When an extra Ir atom in hydrogenated amorphous silicon carbide (SiC:H) with 42% H (charge -1, mean over cells' lowest sites) is calculated with DFT (r2SCAN) (remark: the glass is a bond-switching model), the M_tot is 0.0 Bohr magnetons. We ran r2SCAN+rVV10 on the etch step F2(g) → 2 F (each on 1 Si) (F2 breaking its F-F bond) on clean β-Si3N4(0001) surface (A_cell = 1.50 nm²) (remark: the surface is metastable, as it has a lower form) and found that its change in zero-point energy from the separated reactants to the product is 0.07 eV. We ran hybrid DFT (HSE06) on vanadium incorporated on the Ge sublattice in rutile GeO2 (charge -1, spin 1, about D2h symmetry, nucleus: O with 2 Ge at 1.84 Å and 1 V at 1.97 Å, 1.97 Å from the atom with the most spin, mean of 2 alike) and found that its smallest-magnitude principal value of the ¹⁷O hyperfine tensor is 3.67 MHz, its intermediate-magnitude principal value of the ¹⁷O hyperfine tensor is 3.96 MHz, its largest-magnitude principal value of the ¹⁷O hyperfine tensor is 6.18 MHz and its core-polarization contribution to the ¹⁷O isotropic hyperfine coupling constant is -1.04 MHz. We ran r2SCAN ΔSCF on a Zn atom (neighbours O at 1.93, 1.97, 2.02 and 2.09 Å; nearest metal Zn at 2.65 Å) in amorphous In-Zn oxide (In:Zn = 1:2) (defect-free, quenched sample 3) (remark: not checked against measurements; a learned potential made the glass) and found that its core-electron binding energy shift ΔCEBE of Zn 2p from the Zn mean in the defect-free film is 0.15 eV. When Ir(i) in monoclinic HfO2 in P21/c (charge 0, spin 1/2, about C1 symmetry, nucleus: Hf with 7 O at 2.11 to 2.25 Å and 1 Ir at 2.51 Å, 2.51 Å from the atom with the most spin) is calculated with DD-PBE0 on HSE06 geometries (remark: this charge is never the stable one), the spin density integrated over the atom's Voronoi cell is -0.012 electrons. When the reaction Mg(acnac)2* → Mg vacancy + Mg(acnac)2(g) (acnac = 4-iminopent-2-en-2-olate) at a top Mg atom (originally bonded to 5 F) on MgF2(110) (1.58 nm² cell) is calculated with r2SCAN+rVV10 (remark: not checked against measurements; a state may be metastable), the etch product desorption energy is 4.24 eV. When a La(Al)-La(Al) pair in corundum (Al2O3) (charge -1, spin 1/2, about C1 symmetry, nucleus: Al with 6 O at 1.79 to 2.08 Å, 2.98 Å from the atom with the most spin) is calculated with r2SCAN on HSE06 geometries (remark: the isotropic part lacks core polarization), the ²⁷Al Fermi contact coupling A_iso is 26.1 MHz and the ²⁷Al anisotropic hyperfine constant b (A∥ = a + 2b) is 3.25 MHz. We ran r2SCAN+rVV10 on CoCp2 adsorbed on W(110), with half a layer of O in threefold hollows (2×1) (adsorbed as the whole molecule, 0.88 per square nanometre) and found that its net Bader charge of the adsorbate is 0.51 e, its Δφ upon adsorption is -2.21 eV and its adsorbate magnetic moment, Hirshfeld spin analysis, magnitude is 0.31 Bohr magnetons. When InP (F-43m) with Ga on 1.56% of the In sites (3.1×10²⁰ cm⁻³) (periodic array of neutral dopants, at the undoped r2SCAN+rVV10 lattice, no spin-orbit coupling) is calculated with TASK on r2SCAN geometries (remark: not checked against measurements), the ratio of doped to pristine conduction band velocity where E_F would lie with one electron per dopant, corrected for the array's zone folding is 1.01, the Bloch spectral weight of the unfolded CB where E_F would lie if each dopant donated one electron is 98 %, the proportion of conduction-band wavefunction weight on Ga sites at E_F assuming one electron per dopant is 2.0 % and the site-projected conduction-band weight (replaced atom, before doping, at the level reached with one electron per dopant) is 0.8 %. When Sn-doped m-ZrO2 (P21/c), 6.25 cat% Sn (polar-phase (001) in-plane lattice, ε_∥ = 0%, this phase in its lowest-energy epitaxial orientation, single quasirandom Zr30Sn2O64 supercell) is calculated with DFT (r2SCAN) (remark: not checked against measurements), the direction-averaged clamped-strain static permittivity is 20.1, the static relative permittivity perpendicular to the film plane, strain held fixed, long axis along the normal and twofold axis lying in the plane is 16.7, the direction-averaged optical permittivity is 4.87, the smallest principal static relative permittivity, strain-clamped is 16.4, the intermediate principal low-frequency dielectric constant at constant strain, ionic plus electronic is 21.8 and the greatest principal value of the static relative permittivity tensor at zero strain change is 22.2. We ran r2SCAN-D4//ωB97X-D3(BJ) on gaseous MnCp(CO)2(N2)⁺ (doublet, cation of: dicarbonyl(cyclopentadienyl)(dinitrogen)manganese) and found that its quartet-state electronic energy with respect to the doublet state is 0.88 eV and its electronic energy of the sextet relative to the doublet is 1.54 eV. When Cu(hfac)(cod) adsorbed on Al-terminated θ-CuAl2(001) precovered with 13.7 H per nm² (1.83 nm² cell, cod: 1,5-cyclooctadiene, hfac: hexafluoroacetylacetonate) is calculated with rev-vdW-DF2 (remark: the surface itself rearranges; the layer rearranges into a higher form than its reference, and a lower one may exist; an adsorbed state may be short-lived; it may split as it lands; may include a further rebuilding of the surface), the work function shift upon adsorption is -0.85 eV and the harmonic ν_max of the adsorbate is 3091 cm-1. We ran RPBE ΔSCF on r2SCAN+rVV10 geometries on a surface Ta atom (bonded to 10 Ta, and to C and O of the adsorbate; 0.1 Å above the adsorbate-free surface's top heavy atom) beside intact adsorbed acetic acid on clean (110) surface of tantalum (adsorption density 0.81 nm⁻²) (remark: at best metastable, as a reacted form is lower) and found that its Ta 4f7/2 core-level binding energy relative to E_F (calibrated against one experimental peak) is 22.14 eV and its Ta 4f7/2 CLS relative to the substrate component is 0.57 eV. When the reaction Mg-O + HCl → Mg-Cl + H-O of one molecule with one Mg-O bond in a-MgSiO3 (averaged over 3 representative bonds) is calculated with PBE0-D3(BJ) on r2SCAN+rVV10 geometries (remark: the same calculation in r2SCAN+rVV10 missed its lab check on reaction energies; a learned potential made the glass; the search is unsure in glasses with a metal; many such bonds gave no path; includes a settling of the glass itself; at some sites it includes a lasting rearrangement of the glass; at some sites it includes a settling of the glass itself), the energy change on reaction, starting from the free gas and the gas-free glass (negative when favoured) is 0.09 eV. When a C atom (bonded to 3 H and Si; one of 3 alike) of intact adsorbed SiMe3Cl on bare, unpassivated (101) surface of the anatase polymorph of TiO2 (adsorption density 0.86 nm⁻²) is calculated with HSE06 ΔSCF on r2SCAN+rVV10 geometries (remark: its lab check passed, but had no case like this; at best metastable, as a reacted form is lower), the C 1s BE (vs. E_vac of the adsorbate-free surface, one-point calibration to experiment) is 290.15 eV. We ran rev-vdW-DF2 on an ordered monolayer of the alkyne C8H6 (R-C≡CH → RCC* + ½ H2, R = phenyl) on clean TiN(100) surface (areal density 4.48 nm⁻², 2-molecule supercell) (remark: this kind of calculation missed its lab check; such tilts were far too large) and found that its average tilt of the tails away from the perpendicular to the surface is 30 deg.